{"compound": "hydroxylated (-111) surface of monoclinic HfO₂, bearing 2.3 terminal and 2.3 bridging OH groups per square nanometre", "system": "reaction O-H* + MoF6 → O-MoF5* + HF (first ligand exchange), surface cell area 1.31 nm²", "method": "RPBE//r2SCAN+rVV10", "remark": "not checked against measurements; a surface atom is also pulled from its site; other bonds change too", "reaction energy (from the separated reactants to the separated products) [eV]": -1.20}
{"compound": "the reaction Mo(C6H6)2* → Mo(C6H6)* + C6H6* on Si-terminated hexagonal MoSi2(10-11)", "method": "RPBE//rev-vdW-DF2", "remark": "this method puts whole depositions too far uphill", "reaction energy (each species adsorbed separately) [eV]": -1.85}
{"compound": "P_Ge–H complex near the Ge(001)/GeO₂ interface", "system": "3.6 Å from interface 1 on the Ge side", "method": "TASK", "remark": "one site in one model; one charge is only metastable; the passivant doesn't stay bonded at the defect; the same calculation in HSE06 missed its lab check", "transition level above valence band of Ge (0/-1) [eV]": 0.86, "transition level above valence band of Ge (0/-2) [eV]": 0.74}
{"compound": "hexagonal tantalum nitride (Ta₅N₆)", "space_group": "#193", "system": "point defect Oᵢ, P_H₂O = P_H₂ = 1 bar, solid solution only, compounds not considered", "method": "r2SCAN+rVV10 on rescaled r2SCAN geometries", "remark": "not checked against measurements; the real crystal is probably full of vacancies, unlike this ideal one", "log10 of the solubility in O atoms per host atom (100 °C)": -41.9, "log10 of the solubility in O atoms per host atom (400 °C)": -24.3, "log10 of the solubility in O atoms per host atom (800 °C)": -16.1}
{"compound": "GaF₃ bulk", "space_group": "R-3c", "system": "etch reaction GaF3(s) + 2 HBr(g) → GaFBr2(g) + 2 HF(g)", "method": "RPBE//r2SCAN+rVV10", "remark": "only r2SCAN+rVV10 has a lab check's verdict", "overall reaction energy per atom removed [eV]": 0.09}
{"compound": "reaction Al(N(CH3)2)2F* → Al(N(CH3)2)F* + N(CH3)2* on Al-terminated D023-ZrAl3(110)", "method": "optB88-vdW//rev-vdW-DF2", "remark": "the same calculation in rev-vdW-DF2 missed its lab check", "activation barrier from the adsorbed reactant [eV]": 0.84, "energy of the transition state relative to the gas-phase reactant [eV]": -2.27}
{"compound": "non-crystalline Y₂Si₂O₇", "system": "one Kr atom, lowest-energy site in one cell, centered 2 Å from the nearest atom of the pristine glass, shortest contact Kr–O 2.89 Å", "method": "r2SCAN+rVV10", "remark": "not checked against measurements; a learned potential made the glass; bonds of the glass change", "solution energy (from the free gas, negative if bound) [eV]": 1.06, "zero-point correction to the solution energy [eV]": 0.02}
{"compound": "nitrogen diffusion from below toward the Mo(111) surface", "system": "N_sub → N_ads between lowest-energy sites, starting depth ≤ 2.15 Å, weakest-bound of 5 adatoms per cell (9.7 nm⁻²), the rest coadsorbed", "method": "BEEF-vdW on rescaled rev-vdW-DF2 geometries", "remark": "not checked against measurements; the layer reconstructs the surface, and other reconstructions may be lower; metastable, as a structure with one of the layer's atoms under the surface lies lower; a whole plane shifted sideways, so it may depend on the slab's size; the saddle leads to a state with another adatom moved", "overall barrier (without zero-point energy) [eV]": 1.14}
{"compound": "polar orthorhombic ZrO₂ (space group 29) with cation-site In at 6.25% and compensating O vacancies on 1.56% of the O sublattice", "system": "Zr₃₀In₂O₆₃ SQS (one configuration), (111) film strained biaxially by 0%, collective polarization reversal, o-t-o path", "method": "r2SCAN+rVV10", "volume per cation site (at the transition state) [Å³]": 34.00, "computed band gap (at the transition state) [eV]": 3.93}
{"compound": "isolated P atom on free-standing pristine single-layer 1H-MoS₂", "method": "RPBE-D3(0) on r2SCAN+rVV10 geometries", "remark": "barely checked against measurements; a lower state that displaces an atom of the sheet isn't counted", "binding energy (at its deepest site, against the free atom, positive if bound) [eV]": 0.87}
{"compound": "monoclinic HfO2(010) between W(110) electrodes", "system": "O atom (bonded to 4 Hf at 2.12 to 2.29 Å; 4.0 Å from the defect's centre; 4.1 Å into the monoclinic HfO2(010) from the electrode's outer plane) at N on O's site (1.5 Å outside the electrode's outer plane) in a stack", "method": "r2SCAN ΔSCF", "remark": "atoms' shifts narrowly missed their lab check; one small model of the interface; atoms move off their sites; the shift's zero is unsure by a few tenths of an eV", "core-level O 1s binding-energy shift (relative to the mean line 3 to 5.5 Å from the metal in the monoclinic HfO2(010) without the defect) [eV]": 0.49}
{"compound": "a-In–Ga–Zn–O with cation ratio In:Ga:Zn = 4:2:3", "system": "O atom (neighbours Ga at 1.85 Å (which has 4 O), In at 2.14 Å (6 O), In at 2.26 Å (6 O); 2.76 Å from the defect) at an O vacancy with one H 2.8 Å away (charge 0; as H on metal; the missing O was bonded to 2 In and 1 Ga; the metals nearest to the vacant site are Ga at 1.8 Å, Ga at 2.3 Å, In at 2.4 Å, Zn at 2.5 Å and In at 2.9 Å)", "method": "LAK on r2SCAN geometries", "remark": "not checked against measurements; a learned potential made the glass; it may ionize in a larger cell; this form is never the stable one in HSE06", "isotropic ¹⁷O hyperfine coupling [MHz]": -40.7, "principal ¹⁷O hyperfine value (smallest in size) [MHz]": -33.8, "principal ¹⁷O hyperfine value (middle in size) [MHz]": -34.1, "principal ¹⁷O hyperfine value (largest in size) [MHz]": -54.3}
{"compound": "amorphous Y2O3", "system": "one H2 molecule, at one cell's bottleneck, in a ring of 4 Y and 4 O atoms, centred 1.95 Å from the nearest atom of the undisturbed glass, closest contact H to O 1.77 Å", "method": "rev-vdW-DF2 on r2SCAN+rVV10 geometries", "remark": "not checked against measurements; a learned potential made the glass; for the intact gas, which may also react with the glass", "barrier to permeation (highest point of the easiest path through the glass, relative to the free gas) [eV]": 0.72, "barrier to diffusion (highest point of the easiest path through the glass, relative to the lowest site) [eV]": 0.67}
{"compound": "luzonite Ga₀.₇₅Al₀.₂₅As", "space_group": "#215", "system": "point defect Sb_Ga, alloy with ordered site occupancies", "method": "DD-RSH-CAM", "emission width at 300 K (electron capture at charge +2) [eV]": 0.25}
{"compound": "perovskite SrZrO₃:(Bi,K) with 1 Bi and 1 K on the Sr sublattice, 8 formula units", "system": "most favorable arrangement found, cell and ions relaxed, space group P1, pseudo-cubic axes with a ≤ b ≤ c, monodomain fixed-strain response at 0 K", "method": "r2SCAN+rVV10 with PBEsol's Born charges and ε∞", "remark": "this method missed its lab check; functionals give different space groups; the cell is polar, so this may be a frozen ferroelectric's response", "lowest principal static permittivity": 39.1, "middle principal static permittivity": 40.3, "highest principal static permittivity": 42.1}
{"compound": "elementary step Si(CH₃)₂(N(C(CH₃)(NCH₃))(CH₃))(ads) → Me-amd(ads) + Si(CH₃)₂(ads) on the Co(0001) surface", "system": "Me-amd: N,N'-dimethylacetamidinate", "method": "rev-vdW-DF2", "remark": "not checked against measurements", "reaction energy (each species adsorbed separately) [eV]": 0.05}
{"compound": "I41/amd TiO₂ (anatase) as a freestanding (101) slab 6 cation layers thick", "system": "2×1 surface cell, unpassivated surfaces, 2 La_Ti and 1 V_O per 39 Å² supercell, dopants in the first (outermost) cation layer", "method": "r2SCAN on r2SCAN+rVV10 geometries", "remark": "not checked against measurements", "solution energy (taking up hexagonal La2O3 and giving off rutile TiO2) [eV per La]": 0.322, "change on doping in the vacuum-level step (face near the dopants minus far face) [eV]": -1.05}
{"compound": "clean Nb(110) surface after uptake of 3.3 S atoms/nm²", "system": "reaction 1/2 S2(g) → S(surface), surface unit cell of 0.92 nm²", "method": "RPBE//r2SCAN+rVV10", "remark": "r2SCAN+rVV10 missed its lab check", "mean reaction energy (from zero up to this coverage) [eV]": -3.70, "mean reaction energy (from 1.1 per nm² up to this coverage) [eV]": -3.70}
{"compound": "cubic diamond (C)", "system": "Al_C-Ge_C, charge +1, atom: Al with 9 C at 1.77 to 2.18 Å and 1 Ge at 2.25 Å, part of the defect", "method": "r2SCAN ΔSCF", "remark": "such values missed their lab check, which had only other elements; one k-point can split like atoms by about 0.3 eV", "core-level Al 2p binding-energy shift (relative to Al on C's site at charge -1) [eV]": 5.09, "initial-state part of the Al 2p shift (relative to Al on C's site at charge -1) [eV]": 5.10, "final-state (screening) part of the Al 2p shift (relative to Al on C's site at charge -1) [eV]": -0.01}
{"compound": "amorphous In-Ga-Zn oxide (In:Ga:Zn = 1:1:4)", "system": "O atom (bonded to 1 In and 3 Zn at 2.00 to 2.12 Å), defect-free, quenched sample 5", "method": "LAK on r2SCAN geometries", "remark": "such values missed their lab check; a learned potential made the glass", "quadrupole coupling C_Q of ¹⁷O [MHz]": 3.56}
{"compound": "a-InGaO (In:Ga = 1:1)", "system": "Ga atom (bonded to 4 O; 3.24 Å from the defect) at interstitial H (charge +1; as a hydroxyl; nearest metals Ga at 2.5 Å, In at 2.6 Å, In at 2.9 Å, Ga at 3.1 Å and Ga at 3.2 Å)", "method": "r2SCAN", "remark": "not checked against measurements; a learned potential made the glass; without the cell's charged background, about 0.2 eV higher per unit of positive charge; with the core hole its sign may differ", "initial-state Ga 1s binding-energy shift (relative to its element's mean in the defect-free film) [eV]": -0.16, "initial-state Ga 1s binding-energy shift (relative to the same atom without the defect) [eV]": -0.01}
{"compound": "a-GaZnO (Ga:Zn = 2:1)", "system": "O atom (bonded to 2 Ga and 1 Zn; to 2 Ga and 2 Zn without the defect; 2.76 Å from the defect) at an O vacancy holding two H (charge 0; as two H on metals; the missing O was bonded to 2 Ga and 2 Zn; nearest metals Ga at 2.2 Å, Ga at 2.4 Å, Zn at 2.5 Å, Zn at 2.6 Å and Ga at 3.6 Å)", "method": "LAK on r2SCAN geometries", "remark": "such values missed their lab check; a learned potential made the glass", "quadrupole coupling C_Q of ¹⁷O [MHz]": -3.36}
{"compound": "β-Si3N4(0001) with 6.0 Si-H and 6.0 NH per nm²", "system": "etch step (*N)2(*NH)SiH + HF(g) + H2O(g) → (*N)2SiHF···*NH2 + H2O(g) (HF adding across the Si-N back bond (to *NH), with H2O as the proton's relay), 1.50 nm² cell", "method": "r2SCAN+rVV10", "remark": "charges from the smooth valence density", "Bader charge of the reacting Si atom at the transition state [e]": 3.01, "Bader charge of the reacting N atom at the transition state [e]": -1.88, "Bader charge of the reacting F atom at the transition state [e]": -0.84, "Bader charge of the reacting O atom at the transition state [e]": -1.31}
{"compound": "orthorhombic iridium silicide (IrSi)", "space_group": "#62", "system": "diffusion of interstitial palladium, lattice parameters b < a < c", "method": "RPBE on r2SCAN geometries", "remark": "not checked against measurements", "migration barrier (along [010]) [eV]": 1.51, "migration barrier (in all three dimensions) [eV]": 2.14, "solution energy at the highest saddle (against bulk Pd) [eV]": 3.11, "energy of the true interstitial above the lowest form, where it takes a host atom's site [eV]": 0.61, "migration barrier as a true interstitial, never resting on a host atom's site [eV]": 1.22}